Computed values

- scheelite-type AgTcO4 (I41/a): HSE06, with r2SCAN's spin-orbit correction computed band gap in the photodiode 2.69 eV
- Ag2MgGeTe4 (I-42m): HSE06, with r2SCAN's spin-orbit correction computed band gap in the photodiode 0.62 eV
- Ga$_4$Sb$_2$SeSn (No. 121): HSE06, with r2SCAN's spin-orbit correction computed band gap in the photodiode 0.56 eV
- BaZnO$_2$ (barium zinc oxide) (No. 152): HSE06, with r2SCAN's spin-orbit correction computed band gap in the photodiode 3.93 eV